{"formula": "S adsorbed on clean Si(100)-p(2×2) with tilted dimers, 1.7 atoms/nm²", "case": "cell area 1.18 nm²", "xc": "r²SCAN+rVV10", "broken backbonds per supercell": 0}